Si, substitutional vanadium impurity, charge 0, spin 1/2, about D2d symmetry, nucleus: Si with 4 Si at 2.35 to 2.36 Å, 5.98 Å from the atom with the most spin, mean of 8 alike; HSE06 (remark: the ground state is unsure; sensitive to the k-mesh; the isotropic part lacks core polarization); A_iso(²⁹Si): 5.23 MHz; b(²⁹Si) (A∥ = a + 2b): 1.01 MHz